| Formula | Space group | System | Method | Remark | Result |
|---|---|---|---|---|---|
| amorphous phase of InGaZnO<sub>4</sub> (3 K/ps quench) | - | O atom (of a hydroxyl; neighbours Ga at 1.97 Å (which has 4 O), In at 2.23 Å (5 O), In at 2.58 Å (6 O); H at 0.993 Å; 0.99 Å from the defect) at interstitial H (charge -1; as a hydroxyl; nearest metals Ga at 2.3 Å, Ga at 2.5 Å, In at 2.7 Å, In at 2.9 Å and Ga at 2.9 Å) | LAK on r²SCAN geometries | such values missed their lab check; a learned potential made the glass; it may ionize in a larger cell; metals trap two of the electrons, and in HSE06 such forms are almost never as stable as charge +1; includes a lasting rearrangement of the glass | C_Q(¹⁷O) 4.50 MHz; asymmetry parameter of the nuclear quadrupole interaction 0.83 |
| Si<sub>3</sub>N<sub>4</sub> with an overlayer of SiO<sub>2</sub> | - | N atom (bonded to 3 Si at 1.73 to 1.79 Å; 4.9 Å from the defect's centre; 3.1 Å into the amorphous Si3N4 from the interface) at an O vacancy (charge 0; 0.4 Å into the amorphous Si3N4 from the interface) in a stack | DFT-HSE06 | one small model of the interface | IAO partial charge on N in the ground state -1.10 e |
| aqueous [Cu(OH)(H2O)] | - | linear, singlet | B3LYP-D4/C-PCM with no outer waters | - | bond length R(Cu–OH) 1.836 Å; r(Cu–O<sub>water</sub>) 1.924 Å |
| N in bcc Mo (lattice diffusion) | - | - | DFT-r2SCAN | this method missed its lab check | activation enthalpy of diffusion, including any defect formation enthalpy 0.79 eV |
| reaction PhEt* → cyclo[C(CHCH3)CHCHCHCHCH]* + H* on Ru(10-11) | - | PhEt: ethylbenzene | harmonic transition-state theory on RPBE//rev-vdW-DF2 | - | base-10 logarithm of the forward reaction rate constant in s⁻¹ at 200 °C 11.6; base-10 logarithm of the forward reaction rate constant in s⁻¹ at 300 °C 11.8; base-10 logarithm of the forward reaction rate constant in s⁻¹ at 400 °C 12.0; common logarithm of the rate constant of the back reaction in s⁻¹ per site, at 300 °C and unit coverages 6.7; log10 γ at 300 °C, γ = reaction probability per gas-surface collision -1.4 |
| SiO<sub>2</sub> (amorphous, dried, strained and exposed Si, free OH: 1.4/nm²) | - | surface Si atom (bonded to 3 O, and to F of the adsorbate; 1.2 Å below the adsorbate-free surface's top heavy atom) beside reacted HfF4 (split into F2Hf (on O) and 2 × F (on Si)), adsorbed at an areal density of 0.69/nm² | r²SCAN ΔSCF on r²SCAN+rVV10 geometries | its lab check passed, but had no case like this; one small patch, and a learned potential made the glass; the surface is metastable, as it has a lower form; other products may be lower | E<sub>B</sub>(Si 2p3/2) (adsorbate-free surface E<sub>vac</sub> = 0, calibrated to one experimental line) 108.72 eV; Si 2p3/2 core-level shift with respect to the substrate line -0.09 eV; initial-state contribution to the Si 2p3/2 core-level shift relative to the substrate peak -0.38 eV; ΔBE_final(Si 2p3/2) vs. substrate peak 0.29 eV |
| CH<sub>2</sub>OH* → CHOH* + H* on the N-terminated ε-TaN(10-11) surface | - | - | harmonic transition-state theory on optB88-vdW//rev-vdW-DF2 | the same calculation in rev-vdW-DF2 missed its lab check on barriers | base-10 logarithm of the forward reaction rate constant in s⁻¹ at 200 °C 5.1; base-10 logarithm of the forward reaction rate constant in s⁻¹ at 300 °C 6.4; base-10 logarithm of the forward reaction rate constant in s⁻¹ at 400 °C 7.4; common logarithm of the rate constant of the back reaction in s⁻¹ per site, at 300 °C and unit coverages 0.7 |
| Si(100)-(2×1):H with one H on each dimer atom | - | etch step (*Si)SiH3 + *Si-H → *Si-*Si + SiH4(g), where the two that stay were already bonded before the step (SiH4 leaving, with a neighbour's H; once the site has reacted with 2 H2), periodic surface cell, 1.18 nm² in area | HSE06-D3(BJ)//r²SCAN+rVV10 | r2SCAN+rVV10 missed its lab check on desorption | energy of reaction with the products at infinite separation 1.96 eV |
| amorphous In-Zn mixed oxide with a molar In-to-Zn ratio of 1:2 | - | O atom (bonded to 3 In and 2 Zn; to 2 In and 2 Zn without the defect; 3.70 Å from the defect) at an O vacancy holding one H (charge -1; as H on metal; the missing O was bonded to 1 In and 3 Zn; nearest metals In at 1.9 Å, Zn at 1.9 Å, Zn at 2.3 Å, Zn at 2.4 Å and Zn at 3.6 Å) | DFT-r2SCAN | not checked against measurements; a learned potential made the glass; it may ionize in a larger cell; metals trap two of the electrons, and in HSE06 such forms are almost never as stable as charge +1; without the cell's charged background, about 0.2 eV higher per unit of positive charge; with the core hole its sign may differ | ΔE<sub>B</sub>(O 1s, initial state) with respect to the pristine-film O average -0.06 eV; initial-state O 1s core-level binding energy shift relative to the same atom in the defect-free structure -0.03 eV |
| Al(acac) adsorbed on Al/Ni-terminated NiAl(110) | - | acac: acetylacetonate | r²SCAN+rVV10//rev-vdW-DF2 | the same calculation in rev-vdW-DF2 missed its lab check | formation energy taking Al(s), CH<sub>4</sub>(g), H<sub>2</sub>O(g) and H<sub>2</sub>(g) as the reference states 3.14 eV |
| gas-phase ion-pair formation e⁻ + HfF(NMe2)3 → HfF(NMe2)2⁺ + NMe2⁻ + e⁻ | - | - | ωB97M-V//ωB97X-D3(BJ) | not checked against measurements | thermochemical onset at 0 K 9.61 eV |
| the reaction CH3CHCH3* → CH3CHCH2* + H* on Si-terminated C54-TiSi2(111) | - | - | r²SCAN+rVV10//rev-vdW-DF2 | not checked against measurements | reaction energy for separately adsorbed reactants and products 0.42 eV |
| gas-phase ion-pair formation e⁻ + Ga(NMe2)2 → Ga(NMe2)⁺ + NMe2⁻ + e⁻ | - | - | CCSD(T)//ωB97X-D3(BJ) | not checked against measurements | thermochemical onset at 0 K 8.11 eV |
| a Si vacancy near the interface of pseudomorphic Si0.75Ge0.25 on Si(001) | - | 2.0 Å into the Si from interface 1, at a site bonded to 4 Si | DFT-HSE06 | one site in one model | spin-only total magnetic moment of the supercell, charge state +1 1 μ_B; d<sub>min</sub>(Si–Si) across the vacancy, q = +1 2.96 Å; max. Hirshfeld spin per atom (Si, q = +1) 0.44 μ_B |
| pristine (100) surface of TiN | - | MoCl5 adsorbed on a full inhibitor layer of CF3COOH (bound by CF3COOH → C2O2F3* + ½ H2; 5.6 per nm²), cell footprint 1.78 nm², gas pressure set to 10 Pa | transition-state theory on r²SCAN+rVV10 | not checked against measurements; with estimated vibrations | log10 of the equilibrium fractional coverage of the molecular (non-dissociated) precursor state at 400 °C, ignoring its reactions -11.1 |
| tetragonal perovskite BTO | - | tantalum incorporated on the titanium sublattice | DD-RSH-CAM | the perfect host is probably unstable at 0 K; this method missed its lab check on levels | ZPL energy for hole capture by the 0 charge state 3.56 eV; relaxation energy for hole capture in charge state 0 1.11 eV; average phonon energy ⟨ħω⟩ for hole trapping at a defect of charge 0 84 meV; lower bound on the HR factor for hole capture at charge 0 13.1; crossing-point barrier for nonradiative multiphonon hole capture by the center in charge state 0 1.36 eV; peak emission energy E<sub>em</sub> for hole capture at charge 0 (if radiative) 2.45 eV |
| 3C-SiC | F-43m | Se on C's site, charge +1, 1 unpaired electron | r²SCAN + T-matrix | not checked against measurements; the defect's scattering is probably a little low; a weak resonance can come from the cell's size; leaves out scattering by the defect's spin or reorientation; sensitive to a small gap between the defect's levels | phonon frequency at the scattering resonance 5.1 THz |
| gas-phase dissociation NiCp⁺ → Ni + Cp⁺ | - | - | ωB97M-V//ωB97X-D3(BJ) | not checked against measurements; unsure, as CCSD(T) disagrees | ΔE of dissociation at 0 K 4.32 eV |
| isolated Mg⁰–Y⁰ atom pair | - | best candidate found for the electronic ground state | scalar-relativistic r²SCAN | - | energy of the second-lowest electron configuration found relative to the lowest at r = 0.9 Å 0.31 eV; energy of the second-lowest electron configuration found relative to the lowest at r = 1 Å 0.35 eV; energy of the second-lowest electron configuration found relative to the lowest at r = 1.1 Å 0.18 eV; energy of the second-lowest electron configuration found relative to the lowest at r = 1.2 Å 0.52 eV; energy of the second-lowest electron configuration found relative to the lowest at r = 1.3 Å 0.67 eV; energy of the second-lowest electron configuration found relative to the lowest at r = 1.4 Å 0.37 eV |
| clean Si(001)-(2×1) with one Ga atom in the nearest equivalent top-layer site not bonded to the reaction site | - | reaction SiH3CH3(g) → SiH2CH3* + H* (dissociative adsorption) at the two atoms of one dimer (bare Si and bare Si), slab model with a 2.36 nm² lateral cell | transition-state theory on r²SCAN+rVV10 | this method missed its lab check on barriers | log₁₀ of the rate of crossing the barrier from the gas, per free site, in s⁻¹, at p = 1 Torr and T = 400 °C 3.1; log₁₀ of the rate of crossing the barrier from the gas, per free site, in s⁻¹, at p = 1 Torr and T = 600 °C 2.8; log₁₀ of the rate of crossing the barrier from the gas, per free site, in s⁻¹, at p = 1 Torr and T = 800 °C 2.7; log₁₀ of the rate of crossing the barrier from the gas, per free site, in s⁻¹, at p = 1 Torr and T = 1000 °C 2.6; log10 k<sub>ads</sub>→TS (k in s⁻¹) at 400 °C 10.2; log10 k<sub>ads</sub>→TS (k in s⁻¹) at 600 °C 10.6 |
| one Cl atom filling a single Al vacancy 4.2 Å beneath the Al/Ru-terminated (110) facet of RuAl | - | - | r²SCAN+rVV10 on rescaled rev-vdW-DF2 geometries | the same calculation in rev-vdW-DF2 missed its lab check on pure metals; the slab may have a lower magnetic state | Cl-for-Al substitutional energy with μ(Cl) = E(HCl, gas) − ½E(H<sub>2</sub>, gas) and μ(Al) = E(solid Al) per atom 5.24 eV |
| dinickel silicide | No. 62 | silicon vacancy defect | r²SCAN + transition-state theory with r²SCAN vibrations | this method missed its lab check on diffusion in compounds; a lower path may exist | log10 of the defect diffusion coefficient along the a axis in cm²/s at 300 °C -20.0 |
| hydrolysis of the Si–N bond in the silicon nitride cluster model SiF<sub>3</sub>-NH<sub>2</sub> by water in aqueous solution | - | model with 3 extra explicit waters, reacting associatively in pure water | LC-ωPBE-D3(BJ)/SMD//B3LYP-D4 | this method missed its lab check; in ωB97M-V/SMD it lies below a neighboring minimum, so is no barrier from that side | relative free energy of the second transition structure (H transfer) at 25 °C, with the sum of the isolated reactants set to zero 10.4 kJ mol⁻¹; free energy at 25 °C of the third activated complex (2 hydrogen transfers) with the separated reactants taken as zero 8.0 kJ mol⁻¹ |
| initially clean m-HfO<sub>2</sub>(001) with 8.5 HCl/nm² adsorbed (rearranged structure) | - | reaction HCl(g) → HCl(surface, split or whole), periodic surface cell, 1.05 nm² in area | RPBE//r²SCAN+rVV10 | not checked against measurements; a rebuilt layer, which a real surface needn't reach | avg. reaction energy, zero to current coverage -0.56 eV; coverage-averaged reaction energy, 5.7 nm⁻² → this coverage -0.19 eV |